Task: estimate the r2SCAN meta-GGA result for a neutral vacant Co site in YCoC2 (Amm2) (Co-rich).
Answer: formation energy before relaxation 1.76 eV and change in total magnetic moment 0.0 Bohr magnetons

Task: estimate the r2SCAN with HSE06 band edges result for S vacancy in Ag2B2SeS3 (C2) (site 4c at 0.26 0.22 0.35, in the growth that favours it most).
Answer: formation energy in the +2 charge state with the Fermi level at the valence band maximum -0.09 eV, formation energy in the +1 charge state with the Fermi level at the valence band maximum 1.12 eV, formation energy in the 0 charge state with the Fermi level at the valence band maximum 1.58 eV, formation energy in the -1 charge state with the Fermi level at the valence band maximum 3.59 eV and formation energy in the -2 charge state with the Fermi level at the valence band maximum 5.89 eV

Task: estimate the r2SCAN with HSE06 band edges result for interstitial Si in breyite (CaSiO3) (in the growth that favours it most).
Answer: energy of defect formation with the Fermi level at the gap centre 2.48 eV

Q: What does r2SCAN meta-GGA give for a (11-21)-oriented surface of LaNiIn (P-62m) (top layer half a layer of NiIn, then La)?
A: The work function is 3.42 eV.